reaction of H₂O with GeH(OH)(GeH₃)₂ in water to give H₂ and Ge(OH)₂(GeH₃)₂, solutes in molecular (undissociated) form, 1 M in pure water, implicit solvation only by LC-ωPBE-D3(BJ)/SMD//B3LYP-D4 (remark: checked against only a few measurements) => ΔG_rxn at 25 °C -14.1 kJ/mol
alpha-quartz SiO₂, As_Si–Al_Si center, spin-1/2 center with charge +1 and roughly C1 symmetry by HSE06 hybrid DFT (remark: HSE06, which gave the structure, may spread the hole too far) => combined contribution of all aluminum atoms to the net spin magnetisation -0.01 electrons, combined contribution of all arsenic atoms to the net spin magnetisation 0.00 electrons, combined contribution of all oxygen atoms to the net spin magnetisation 1.03 electrons, combined contribution of all silicon atoms to the net spin magnetisation -0.01 electrons
a-Al₂O₃ with a surface OH coverage of 7.2 per nm², reaction O-H* + WOCl4 → O-WOCl3* + HCl, 1.11 nm² periodic slab, gas held at 10 Pa by transition-state theory on HSE06-D3(BJ)//r2SCAN+rVV10 (remark: r2SCAN+rVV10 missed its lab check on sticking probabilities; a higher saddle may lie on the way; includes a surface proton's move; one patch of a glass that a learned potential made; other bonds change too; the slab has a lower form) => log10(net TOF / s⁻¹) at 150 °C, without competing reactions 4.1, log10(net TOF / s⁻¹) at 250 °C, without competing reactions 4.1, log10(net TOF / s⁻¹) at 350 °C, without competing reactions 4.1, log10(net TOF / s⁻¹) at 450 °C, without competing reactions 4.0
slab model of the tetragonal ZrO₂ (112) surface (P42/nmc, free-standing, 7 cation layers), pristine surface, indexed using lattice parameters 3.6, 3.6 and 5.2 Å by r2SCAN+rVV10 (remark: not checked against measurements; the k-mesh can miss a band edge) => average bulk-based EA of the two surfaces 2.59 eV
organosilica glass (SiCOH) with Si:CH3 = 3:2 (model composition Si₂₇C₁₈O₄₅H₅₄), one CO2 molecule, closest guest–host pair O···H at 2.41 Å, in one cell's bottleneck centred 1.94 Å from the nearest atom of the glass without the guest by rev-vdW-DF2 on r2SCAN+rVV10 geometries (remark: not checked against measurements; the glass is a bond-switching model; what the saddle joins is unconfirmed; the top is approximate, as no saddle converged) => E_TS − E_gas for permeation (TS: highest point of the easiest path through the glass, gas: free-gas reference state) -0.06 eV, migration barrier from the lowest-energy site to the highest saddle point on the most favorable path through the glass 0.20 eV
isolated Te⁰–La⁰ atom pair, energetically most favorable electronic state identified by scalar-relativistic r2SCAN => energy spacing of the two most stable electronic configurations identified at an interatomic distance of 1.2 Å 0.12 eV, energy spacing of the two most stable electronic configurations identified at an interatomic distance of 1.4 Å 0.38 eV, energy spacing of the two most stable electronic configurations identified at an interatomic distance of 1.5 Å 0.92 eV, energy spacing of the two most stable electronic configurations identified at an interatomic distance of 1.6 Å 0.52 eV, energy spacing of the two most stable electronic configurations identified at an interatomic distance of 1.8 Å 0.01 eV, energy spacing of the two most stable electronic configurations identified at an interatomic distance of 2 Å 0.51 eV
native copper oxide modeled as Cu₂O(100) with 5.6 bridging OH nm⁻², reaction O-H* + HfCl4 → O-HfCl3* + HCl at a full inhibitor layer of aniline (bound by aniline + OH* → C6H6N* + H2O; 4.2 per nm²), less one molecule per cell,, 1.43 nm² of surface per supercell by rev-vdW-DF2//r2SCAN+rVV10 (remark: not checked against measurements) => TS energy relative to separated reactants -0.24 eV, reaction barrier from the adsorbed state 0.72 eV, change in transition-state energy due to the inhibitor (inhibited − uninhibited, most favorable site on each) 0.28 eV, final-state energy with products adsorbed, relative to reactants at infinite separation -0.44 eV, ΔE, separated reactants → separated products -0.35 eV
cubic RhAl [Pm-3m, #221], vanadium on a rhodium site at an antiphase domain boundary lying on (110), displacement vector 1/2[1-11], after lateral displacement from the ideal structure by RPBE on r2SCAN geometries (remark: not checked against measurements) => E_seg at the site nearest the fault plane, negative for binding 0.001 eV
BuNH2 adsorbed on bare W(110), 0.88 intact molecules per nm² by r2SCAN+rVV10 => shortest N-W bond length between adsorbate and surface 2.29 Å, largest-magnitude change in C-N bond length on adsorption (signed) 0.026 Å, maximum change in C–C bond length upon adsorption -0.015 Å, largest-magnitude change in C-H bond length on adsorption (signed) 0.014 Å
amorphous InZnO_x (In/Zn = 1/3), O atom (bonded to 2 In and 2 Zn at 1.89 to 2.26 Å), defect-free, melt-quenched sample 3 by HSE06 on r2SCAN geometries (remark: such values missed their lab check; a learned potential made the glass) => ¹⁷O quadrupole coupling C_Q (eQV_zz/h) 2.36 MHz
amorphous In-Ga-Zn oxide (In:Ga:Zn = 3:1:2), O atom (bonded to 1 In, 1 Ga and 1 Zn at 1.80 to 2.07 Å), defect-free, quenched sample 3 by HSE06 on r2SCAN geometries (remark: such values missed their lab check; a learned potential made the glass) => ¹⁷O quadrupole coupling C_Q (eQV_zz/h) 5.18 MHz
hexagonal NbN [P-6m2, #187], vacancy-mediated migration of Co, substitutional on the N site, paired with V_N by optB86b-vdW on r2SCAN geometries (remark: not checked against measurements) => solute–vacancy binding enthalpy at 0 K (positive when the pair is bound) 1.12 eV